Calculated properties

Q: What does optB88-vdW give for C3 Cd3 Se1 (P-6m2)?
A: The E_f is 0.73 eV/atom.

Q: What does PET-OMAD-S (machine-learned potential) give for F1 Rb3 Te1 (Pm-3m) (+2% biaxial strain in the (001) plane)?
A: The frequency of the lowest Γ-point optical mode (negative values denote imaginary frequencies) is 44.30 cm^-1.

Q: What does optB88-vdW give for 3R-NbS2 (+0.75% shear strain between [11-20] and [1-100])?
A: The frequency of the lowest Γ-point optical mode (negative values denote imaginary frequencies) is 206.9 cm^-1.

Task: estimate the HSEsol result for Ge2 Nb1 W2 Zr1 (P4mm) (on the lattice of ZrNbV2Ge2).
Answer: computed E_g 0.00 eV

Q: What does GGA-PBEsol give for As1 Be2 P1 Sr1 (I4mm)?
A: The frequency of the lowest Γ-point optical mode (negative values denote imaginary frequencies) is 96.86 cm^-1.

Task: estimate the r²SCAN result for Al1 In3 N4 (R3m).
Answer: volume per atom 14.3 Å^3/atom

Task: estimate the r²SCAN result for In2GeS (I-42d).
Answer: volume per atom 27.8 Å^3/atom

Q: What does PET-MAD-S 1.6 (machine-learned potential) give for H3 Na2 Rb1 (Immm) (-0.75% uniaxial strain along [001]) (remark: without LO-TO splitting)?
A: The highest Γ-point phonon frequency is 908 cm^-1.

Task: estimate the r2SCAN+D3(BJ) result for PtPdSe4 (C2/m) (+0.75% biaxial strain in the (100) plane).
Answer: volume per atom 20.3 Å^3/atom

Q: What does r²SCAN give for 33R-SiC (R3m) (+1.5% biaxial strain in the (0001) plane)?
A: The computed E_g^dir is 3.506 eV.
Measurements on unstrained SiC (3C, F-43m) find a smallest direct gap of 5.8 eV (X5v-X1c critical point transition, assigned with band calculation, reflectivity).

Task: estimate the r2SCANh result for As1 Ca2 Cd2 Cl1 S2 (Imm2).
Answer: computed E_g^dir 1.405 eV

Q: What does rVV10 give for S2 V3 (I4/mmm) (at 1.5 GPa)?
A: The computed E_g is 0.00 eV.